Calculated properties

Within r2SCAN+rVV10, Ge replacing S in tungstenite (tungsten disulfide) [P6₃/mmc] is found to have a dNN(Ge–W) at q = 0 of 2.54 Å, a Ge displacement from the ideal lattice site, charge state 0 of 0.27 Å, a dNN(Ge–W) at q = -1 of 2.53 Å and a Ge displacement from the ideal lattice site, charge state -1 of 0.20 Å.